Computed values

We ran optB88-vdW//rev-vdW-DF2 on the elementary step *AlH(N(CH3)2) → *Al(N(CH3)2) + *H on the Al/Co termination of CoAl(110) (remark: this method puts whole depositions too far uphill) and found that its reaction energy relative to isolated adsorbed species, without coadsorbate interactions is -0.11 eV.
We ran rev-vdW-DF2//r2SCAN+rVV10 on Cl2 on the α-cristobalite SiO2(101) facet with 4.9 Si–CH3 moieties per nm² (non-dissociative adsorption, θ = 0.61 nm⁻²) (remark: not checked against measurements; at best metastable, as a reacted form is lower in r2SCAN+rVV10) and found that its E_ad (negative values indicate attraction to the surface) is -0.24 eV.
When the etch step (*N)(*O)2Si(NH2) + HF(g) + H2O(g) → (*N)(*O)2SiF + H2O(g) + NH3(g) (HF replacing NH2, with H2O as the proton's relay) on a-Si2N2O (1.7 NH2 nm⁻², 3.4 OH nm⁻², 3.4 NH nm⁻²) (Si site, starting coordination 2 O (1.63, 1.64 Å) + 2 N (1.71, 1.72 Å), rupture of the 1.71 Å bond, lateral cell area 1.18 nm²) is calculated with HSE06-D3(BJ)//r2SCAN+rVV10 (remark: not checked against measurements; one patch of a glass that a learned potential made; one site of one small amorphous model; the surface is metastable, as it has a lower form), the ΔE_ads of the co-adsorbed reactant pair (negative if favorable) is -1.38 eV.
We ran one-shot HSE06 on r2SCAN+rVV10 orbitals and geometries on a slab model of the orthorhombic Pca21 HfO2 (011) surface (free-standing, 8 cation layers) (polar axis [001], Cl-substituted surfaces, 1 O per 37 Å² on each face exchanged for 2 Cl apiece) (remark: this method missed its lab check; it may have no barrier to the lower form; only metastable; the k-mesh can miss a band edge) and found that its ionisation potential from the bulk valence band maximum at the positively polarised face is 8.80 eV and its IE from the bulk valence band edge (P⁻ face) is 10.19 eV.
We ran transition-state theory on r2SCAN+rVV10 on the reaction butanal → C4H7O* + H* (as an enolate) on non-crystalline TiO2 with 4.1 surface OH groups per square nanometer (1.46 nm² surface unit cell, gas-phase pressure of 10 Pa) (remark: this method missed its lab check on sticking probabilities; a by-product's leaving isn't counted; one patch of a glass that a learned potential made; the product can fall back, so it assumes a further step that takes 1 s; with estimated vibrations) and found that its log₁₀ of the net reaction rate per surface site (s⁻¹) at 150 °C, side reactions ignored is -8.6, its log₁₀ of the net reaction rate per surface site (s⁻¹) at 250 °C, side reactions ignored is -9.5, its log₁₀ of the net reaction rate per surface site (s⁻¹) at 350 °C, side reactions ignored is -10.3 and its log₁₀ of the net reaction rate per surface site (s⁻¹) at 450 °C, side reactions ignored is -10.8.
We ran HSE06 on r2SCAN geometries on an O atom (bonded to 3 In; 3.04 Å from the defect) at interstitial H (charge -1; as H on metal; nearest metals In at 1.9 Å, In at 1.9 Å, In at 2.9 Å, Zn at 3.3 Å and Ga at 3.4 Å) in amorphous phase of In-Ga-Zn-O with 2:1:1 cation stoichiometry (remark: such values missed their lab check; a learned potential made the glass; usually not the lowest form at this charge) and found that its oxygen-17 quadrupolar coupling C_Q is 4.31 MHz.
We ran RPBE//rev-vdW-DF2 on the reaction Ti(N(CH3)2)2Cl2(g) + 5/4 Al(CH3)3(g) → TiAl(s) + 1/4 Al(CH3)Cl2(g) + 2 CH3NCH2(g) + 3/2 CH3Cl(g) + 2 CH4(g) (remark: this method missed its lab check, putting depositions too far uphill) and found that its reaction energy from total electronic energies is 3.21 eV, its ΔG at 200 °C with each gas at 1 bar is 1.15 eV, its ΔG at 300 °C with each gas at 1 bar is 0.75 eV and its ΔG at 400 °C with each gas at 1 bar is 0.37 eV.
When the reaction MoO2Cl2 → MoO2Cl* + Cl* at a full inhibitor layer of butanethiol (bound by BuSH → C4H9S* + ½ H2; 6.1 per nm²), less one molecule per cell, on clean Cu(111) (1.48 nm² supercell) is calculated with optB88-vdW//r2SCAN+rVV10 (remark: not checked against measurements; from a constrained structure, not a true saddle; the inhibitors move aside, over an unknown barrier; the top may be a constrained point on the way into the layer), the apparent barrier (transition state vs. separated reactants) is -0.75 eV and the shift of the transition-state energy by the inhibitor, inhibited less uninhibited surface, each at its best site is 0.05 eV.
We ran HISS on interstitial O2 in amorphous In-Zn-O (In:Zn = 1:2) (at a site beside a void where it rests at charge 0 as a triplet O2 molecule, with O bonded to In at 2.38 Å, and O bonded to In at 2.57 Å) (remark: a learned potential made the glass; not checked against measurements, and a related check on crystals missed; one site in one model) and found that its correlation energy U including structural relaxation is 0.98 eV.
When the band of the rock of NH2 bonded to Al (mixed with the wag of NH2 bonded to Al; bend of NH bonded to Al and Hf; the lower in wavenumber of 2 such; one mode per cell) at the reacting site after the step N-H* + Hf(NMe2)4 → N-Hf(NMe2)3* + HNMe2 on AlN(10-10) with NH2 and H coadsorbed one per site on all first-layer Al and N atoms respectively (cell area 0.9 nm²) is calculated with rev-vdW-DF2 (remark: not checked against measurements; the product may have lower forms; less sure, as it couples to atoms that were held), the out-of-plane IR intensity per cell is 0.0 km/mol.
We ran r2SCAN+rVV10 on the reaction Si-N + H2S → Si-SH + H-N of one molecule with one Si-N bond in amorphous hydrogenated silicon carbonitride (a-SiCN:H) containing 39 at.% hydrogen (Si36N22C28H54 model) (a single bond of length 1.71 Å selected for low TS energy, target Si bound to 4 N, departing N bound to 1 H plus 2 Si at 112° and 127° from the bond) (remark: this method missed its lab check on reaction energies; the glass is a bond-switching model; the attacked bond doesn't fully break; the product is barely a minimum) and found that its Gibbs free energy of reaction at 25 °C with each gas at 1 bar is 0.78 eV, its Gibbs free energy of reaction at 400 °C with each gas at 1 bar is 1.39 eV and its Gibbs free energy of reaction at 900 °C with each gas at 1 bar is 2.17 eV.
We ran LDA on rescaled PBEsol geometries on the A step (close-packed, with a square microfacet) on the (111) surface of Al3Sc (L12 structure, unreconstructed, one layer high, from the vicinal (223) surface with terraces 11.6 Å wide, lowest-energy edge termination in PBEsol at midway chemical potentials, whose least coordinated atom is Sc with 7 neighbours, with 0.33 more Sc atoms per period than the crystal and its terraces would have) (remark: the same calculation in r2SCAN+rVV10 missed its lab check) and found that its ledge energy per edge period with μ at the mean of its pure-element bounds is 532 meV, its step formation energy β per unit length (chemical potentials halfway between the elemental limits) is 93.2 meV/Å, its E_step per period (Al-rich, μ_Al = μ of pure Al) is 864 meV and its E_step per period (Sc-rich, μ_Sc = μ of pure Sc) is 200 meV.
We ran RPBE on substitutional Si on W sites at the WSi2(110)/TiN(111) interface (tetragonal WSi2, Ti-terminated TiN) (interface area per antisite atom 0.71 nm², commensurate at 4:9 surface cells, 0.2° twist, TiN strains 1.2% / 0.4%) (remark: the same calculation in r2SCAN missed its lab check; an idealized interface, with no sites tried inside the TiN; the conductor would break within itself first) and found that its work-of-separation change per antisite atom, Rice–Wang, WSi2 fracture surface (embrittling if negative) is -0.64 eV.
When the gas-phase reaction TiCl(NH2)3 → TiCl(NH2)2 + NH2 is calculated with PBE0-D3(BJ) (remark: not checked against measurements), the BDE_298 is 339.0 kJ mol⁻¹ and the reaction entropy at a temperature of 298 K and a pressure of 1 bar is 172 J/(mol K).
When the reaction MoOCl3(g) + NH3(g) → Mo(s) + 1/2 N2(g) + 1/2 O2(g) + 3 HCl(g) is calculated with ωB97M(2) with measured sublimation enthalpies (remark: the same calculation in ωB97M-V missed its lab check), the heat of reaction at 298 K (ΔH) is 2.67 eV.
We ran scalar-relativistic r2SCAN on an isolated pair of neutral Rb atoms (lowest electronic state found, spin-unrestricted) and found that its number of unpaired electrons (n_α − n_β) at r = 1.3 Å is 4, its number of unpaired electrons (n_α − n_β) at r = 1.4 Å is 0.00, its number of unpaired electrons (n_α − n_β) at r = 1.5 Å is 0.00, its number of unpaired electrons (n_α − n_β) at r = 1.6 Å is 0.00, its number of unpaired electrons (n_α − n_β) at r = 1.8 Å is 0.00 and its number of unpaired electrons (n_α − n_β) at r = 2 Å is 0.00.
When the magnesium vacancy in MgO (charge +1, spin 3/2, about C2v symmetry, nucleus: Mg with 6 O at 2.06 to 2.13 Å, 2.12 Å from the atom with the most spin, mean of 2 alike) is calculated with HSE06 hybrid DFT (remark: HSE06, which gave the structure, may spread the hole too far; the isotropic part lacks core polarization), the ²⁵Mg principal hyperfine coupling constant of smallest magnitude is 1.16 MHz, the intermediate-magnitude principal value of the ²⁵Mg hyperfine tensor is 1.22 MHz and the largest-magnitude principal value of the ²⁵Mg hyperfine tensor is 1.41 MHz.
When an In atom (bonded to 5 O at 2.05 to 2.25 Å) in amorphous In-Ga-Zn oxide (In:Ga:Zn = 1:3:2) (defect-free, quenched sample 3) is calculated with HSE06 on r2SCAN geometries (remark: such values missed their lab check, which had only other elements; a learned potential made the glass), the C_Q(¹¹⁵In) is -243 MHz.
When the band of the Si-H stretch of SiH bonded to three Si (one mode per cell) at the reacting site after the step Si-H* + MoO2Cl2 → Si-MoO2Cl* + HCl on H/Si(100)-(2×1) at 1 ML coverage (one H on each dimerized Si) (cell area 1.2 nm²) is calculated with r2SCAN+rVV10 (remark: the product may have lower forms), the harmonic frequency ω is 2185 1/cm, the anharmonic frequency (Morse estimate) is 2107 1/cm and the harmonic freq. (deuterated, H → D) is 1572 1/cm.
We ran optB88-vdW//rev-vdW-DF2 on the reaction cyclo[C(C)CHCHCHCH]* → CHCHCHC(C)CH* on Ni-terminated δ-Ni2Si(100) (axes b < a < c) (remark: not checked against measurements) and found that its reaction energy relative to isolated adsorbed species, without coadsorbate interactions is 0.65 eV.
When the homogeneous gas-phase protolytic reaction between MoF6 and HI producing MoF5I and HF is calculated with PBE0-D3(BJ)//ωB97X-D3(BJ) (remark: the same calculation in ωB97M-V missed its lab check on activation energies), the singlet TS enthalpy relative to isolated reactants (T = 298 K) is 93.2 kJ mol⁻¹.
When interstitial O2 in amorphous Ga-Zn-O (Ga:Zn = 5:1) (at the edge of a void, where it stays an S = 1 O2 molecule at net charge 0, neither O attached to a metal, electron chemical potential at the CBM, O2 gas reservoir) is calculated with HSE06 hybrid DFT (remark: a learned potential made the glass; not checked against measurements, and a related check on crystals missed; without dispersion; one site in one model), the formation energy of the defect in the 0 charge state is 0.95 eV, the formation energy of the defect in the -1 charge state is -0.34 eV and the formation energy of the defect in the -2 charge state is -1.19 eV.
We ran ωB97M-V without VV10//ωB97X-D3(BJ) on gaseous CuH(dmap) (name: (1-dimethylamino-2-propoxo)hydridocopper) and found that its permanent electric dipole moment is 4.46 D.
We ran r2SCAN-D4//PBE0-D3(BJ) on the gas-phase reaction Mo(OEt)6 + NH3 → Mo(NH2)(OEt)5 + EtOH (remark: not checked against measurements) and found that its 298 K reaction enthalpy is 53.1 kJ mol⁻¹.
When the reaction CH3CH(CH3)NCH* → CH3CH(CH3)NC* + H* on Ni(111) is calculated with optB88-vdW//rev-vdW-DF2 (remark: not checked against measurements), the reaction energy relative to isolated adsorbed species, without coadsorbate interactions is -0.19 eV.
When the 96 O atoms in low-density a-InGaZnO4 (ρ = 5.24 g/cm³) (quenched, defect-free, sample ID 4) is calculated with r2SCAN meta-GGA (remark: not checked against measurements; a learned potential made the glass), the one-sigma scatter of initial-state 1s BE shifts among O atoms is 0.37 eV, the most negative deviation of the initial-state oxygen 1s binding energy from its mean is -0.77 eV and the ΔBE_max(O 1s) (initial-state approximation, referenced to the site average) is 0.77 eV.
We ran ωB97M-V//ωB97X-D3(BJ) on dissociative electron attachment to gas-phase ZrCl3(OCH2CF3) yielding Cl⁻ and ZrCl2(OCH2CF3) (remark: not checked against measurements) and found that its thermochemical threshold E_th(0 K) is 1.36 eV.
When a lattice vacancy in Ge (at the measured lattice, charge 0, atom: Ge with 3 Ge at 2.52 to 2.53 Å, 2.0 Å from the defect) is calculated with PBEsol ΔSCF on r2SCAN geometries (remark: such values missed their lab check; the ground state's spin is unsure; one k-point can split like atoms by about 0.3 eV), the Ge 2p core-level shift (CLS) referenced to the ideal bulk crystal is -0.69 eV.
When the conversion of MoO(NH2)Cl3* and H* to MoO(NH2)Cl2* and HCl* on the mixed Mo–N termination of β-Mo2N(001) is calculated with harmonic transition-state theory on rev-vdW-DF2 (remark: this method missed its lab check on barriers; close to its periodic image, so may depend on the cell's size; probably too high; only an estimate, as no saddle converged), the base-10 logarithm of the per-site forward rate constant in s⁻¹ at 200 °C and unit coverages is -0.4, the base-10 logarithm of the per-site forward rate constant in s⁻¹ at 300 °C and unit coverages is 2.2, the base-10 logarithm of the per-site forward rate constant in s⁻¹ at 400 °C and unit coverages is 4.1 and the 300 °C reverse rate constant per site at unit coverages, log10(k/s⁻¹) is 11.4.
When Cl on O's site (2.3 Å into the amorphous HfO2 from the electrode's outer plane; nearest its centre are Cl at 0.0 Å, Ti at 2.4 Å and Hf at 2.8 Å) in a stack of metal-insulator-metal stack (amorphous HfO2, TiN(001) electrodes, O excess of 5.2 atoms/nm²) is calculated with PBEsol on r2SCAN geometries (remark: atoms' shifts narrowly missed their lab check; one small model of the interface; the stack has a lower, rebuilt form), the defect-induced O 1s BE shift without final-state effects (one atom 3.0 Å from the defect center, higher signed value of the 2 site types there) is 0.09 eV, the defect-induced O 1s BE shift without final-state effects (mean of 2 atoms 3.1 Å from the defect center, lower signed value of the 2 site types there) is -0.01 eV, the defect-induced O 1s BE shift without final-state effects (one atom 3.1 Å from the defect center, higher signed value of the 2 site types there) is 0.06 eV, the mean initial-state N 1s core-level shift (CLS) in binding energy due to the defect for 4 atoms at 3.2 Å from its centre is 0.11 eV, the initial-state O 1s core-level shift (CLS) in binding energy due to the defect for a single atom at 3.4 Å from its centre (lower in value of 2 inequivalent sites there) is 0.04 eV and the defect-induced O 1s BE shift without final-state effects (one atom 3.4 Å from the defect center, higher signed value of the 2 site types there) is 0.11 eV.
When an O vacancy near where SiO2 meets the (1-100) face of 4H-SiC (5.5 Å into the amorphous SiO2 from interface 2, at a site bonded to 2 Si, Fermi level at the VBM of 4H-SiC, against O2 molecules) is calculated with HISS (remark: one site in one model; not checked against measurements), the formation energy, charge state +2 is 4.18 eV, the formation energy, charge state +1 is 5.62 eV and the formation energy, charge state 0 is 5.85 eV.
When the V_Rh–N complex in RhSi (space group No. 62) (N coordinated by 3 Si and 1 Rh) is calculated with r2SCAN meta-GGA, the N vibrational energy ħω (lowest of three modes, frozen host lattice) is 64 meV, the N LVM energy (middle of 3 modes, fixed host) is 72 meV and the highest N vibrational frequency ħω in the rigid-lattice approximation is 80 meV.